Computed values

| crystal | space group | system | functional | result |
|---|---|---|---|---|
| NbIrSn | F-43m | - | WC | electron effective mass m* 0.22 m_0 |
| Ba2BeN2 | I4/mmm, #139 | -0.75% uniaxial strain along [100] | DD-RSH-CAM+SOC | calculated direct band gap 2.087 eV |